Calculated properties

germanium (Ge) (Fd$\bar{3}$m), ordered substitutional alloy with O occupying 1/16 of the Ge sites, uncharged Imm2 Ge$_{15}$O, stretched in the [111] direction, transverse and shear stresses relaxed by GGA-PBEsol (remark: the cell distorts with no load, and only one orientation of that was followed) → true stress at 15% elongation 10.1 GPa, true stress at 15.6% elongation 10.3 GPa, true stress at 15.9% elongation 10.2 GPa, true stress at 16.2% elongation 10.3 GPa, true stress at 17.5% elongation 10.4 GPa
Al$_{2}$O$_{3}$ on (0001)-oriented Al$_{0.25}$Ga$_{0.75}$N, Ga atom (bonded to 4 N at 1.94 to 1.96 Å; 1.9 Å from the defect's centre; 1.6 Å into the Al0.25Ga0.75N from the interface at the N face (000-1) of Al0.25Ga0.75N) at an N dangling bond (backed by three Ga) (charge 0; spin moment 1 μB; 1.2 Å into the Al0.25Ga0.75N from the interface at the N face (000-1) of Al0.25Ga0.75N) in a stack by HSE (remark: one small model of the interface; the glass has partly ordered) → Ga IAO charge (ground state) 0.86 e
the aqueous equilibrium [TeO(C2H3O2)(OH)4]⁻ ⇌ [TeO2(C2H3O2)(OH)3]²⁻ + H⁺, ligand, in any protonation state: acetate by ωB97M-V/SMD//B3LYP-D4 with 12 explicit outer waters plus a DLPNO-CCSD(T) correction found without them (remark: the same calculation in ωB97M-V/SMD missed its lab check; the method's mean absolute error on like measurements is 1.9 log units) → −log K$_{a}$ at 25 °C 9.7
vapor-phase conversion of IrCl3 into Ir(SiH3)2Cl3 via Si2H6 oxidative addition by transition-state theory with Eckart tunneling on r²SCAN-D4//ωB97X-D3(BJ) (remark: the same calculation in ωB97M-V missed its lab check on rates; in ωB97M-V at 300 °C it's limited by collisions, so only an upper bound; needs a change of spin, so may be far slower; overstated, as the saddle lies below the reactants; may be far slower at low pressure; strong spin-orbit coupling is left out) → log10 of the triplet-channel high-pressure limiting rate coefficient in cm³ molecule⁻¹ s⁻¹ at 100 °C -9.5, log10 of the triplet-channel high-pressure limiting rate coefficient in cm³ molecule⁻¹ s⁻¹ at 200 °C -9.5, log10 of the triplet-channel high-pressure limiting rate coefficient in cm³ molecule⁻¹ s⁻¹ at 300 °C -9.4, log10 of the triplet-channel high-pressure limiting rate coefficient in cm³ molecule⁻¹ s⁻¹ at 400 °C -9.4
monoclinic hafnium oxide (P2$_{1}$/c), defect pair of Mg incorporated on the Hf sublattice and Ti incorporated on the Hf sublattice, total magnetization (μB): 0 for q = 0, 1 for q = -1, metastable minimum for q = 0 by HISS (remark: may be a broken-symmetry spin state; one charge is never the lowest (negative U); the carrier changes its orbital on the way; the host also self-traps holes; from an extrapolated curve; such barriers missed their lab check, and real ones can be far lower) → hole capture barrier E$_{b}$ (classical, CCD, initial charge state q = -1) 0.01 eV, Marcus hole-capture barrier, q = -1 0.01 eV
step CH$_{3}$CH$_{2}$I* → CH$_{2}$CH$_{2}$I* + H* on hfac-precovered Ru(0001) (1.3 hfac/nm²), 1.59 nm² cell, hfac: hexafluoroacetylacetonate by r²SCAN+rVV10//rev-vdW-DF2 (remark: the same calculation in rev-vdW-DF2 missed its lab check on clean surfaces' barriers; a reactant or product has no intact minimum; further bonds break past the saddle) → activation energy (E$_{a}$) relative to the adsorbed reactant state 0.29 eV
WSi2, (4 3 -1) surface, C11b structure, unreconstructed, vicinal to (110), second lowest-energy edge termination in PBEsol at midway chemical potentials, whose least coordinated atom is Si with 5 neighbours, with 1 more Si atom per period than the crystal and its terraces would have by GGA-PBEsol (remark: not checked against measurements) → work function Φ 4.66 eV
amorphous GeO2, reaction Ge-O + NH3 → Ge-NH2 + H-O of one molecule with one Ge-O bond, at the bond with the lowest transition state found by r²SCAN on r²SCAN+rVV10 geometries (remark: barely checked against measurements; a learned potential made the glass; probably about 0.2 eV too low, to judge by coupled cluster on molecules; not counting bonds whose product is barely a minimum) → ΔE‡ relative to the molecule's lowest minimum beside the bond 0.62 eV
interstitial O near the Al$_{2}$O$_{3}$/Ga-terminated GaAs(001) interface, 0.5 Å into the GaAs from interface 2, the lower cation-terminated (001) face of GaAs against Al2O3, bonded to 1 As + 1 Ga at charge 0, bonded to 1 Al + 2 Ga at charge -2 by TASK (remark: one site in one model; its depth differs with its charge; the same calculation in HSE06 missed its lab check) → Fermi level position above the GaAs VBM where the stable charge state changes between 0 and -2 1.02 eV
hydroxylated α-cristobalite SiO$_{2}$(101) with 4.9 single silanols per nm², reaction O-H* + Cu(hfac)2 → O-Cu(hfac)* + Hhfac (first ligand exchange), 1.63 nm² surface cell by RPBE//r²SCAN+rVV10 (remark: r2SCAN+rVV10 missed its lab check on barriers; crowded by its periodic images; the saddle may be that of another motion) → activation energy with respect to the adsorbed reactant 1.09 eV, ΔE‡ measured from the infinitely separated reactants 1.63 eV, E$_{a}$,rev (from an intermediate) 0.24 eV
beta-gallium oxide (C2/m), defect pair of N incorporated on the O sublattice and interstitial Ga, most favourable atomic arrangement for each defect charge by r²SCAN (remark: not checked against measurements) → P$_{min}$ (q = 0), lowest principal value of the elastic dipole tensor P$_{ij}$ (P > 0 for expansion) 21.6 eV, intermediate eigenvalue of the elastic dipole tensor in charge state 0 (positive for lattice expansion) 23.3 eV, largest principal value of the elastic dipole tensor in charge state 0 (positive for lattice expansion) 29.8 eV
rhodium (Rh) (Fm$\bar{3}$m), Sb randomly substituted for Rh, 2.9 defects per 100 lattice sites by GGA-PBEsol → smallest nearest-neighbour separation between antimony atoms 3.01 Å, minimum interatomic distance r$_{min}$ for Sb-Rh pairs 2.60 Å, smallest nearest-neighbour separation between rhodium atoms 2.61 Å